Computed values

Calculations on C14H24Si2 [C2/m] with r2SCAN+rVV10 yield an energy of formation of -0.11 eV/atom. With r2SCAN+U, we obtain for Ce(CO3)F [P-62c] an energy of formation of -3.00 eV/atom. With r2SCAN, we obtain for Sc3In [Pm-3m] an energy of formation of -0.36 eV/atom. With r2SCAN, we obtain for LaAgGa2 [Pnma] an energy of formation of -0.58 eV/atom. With r2SCAN, we obtain for LiCeU2Se4 [P2/m] an energy of formation of -1.68 eV/atom. With r2SCAN, we obtain for Ba3MgZn7 [Cmcm] an energy of formation of -0.19 eV/atom. Calculations on Rb2PaSnTe4 [P2/m] with r2SCAN+rVV10 yield an energy of formation of -1.00 eV/atom. Calculations on SrAlPuO6 [P-31c] with r2SCAN yield an energy of formation of -2.82 eV/atom.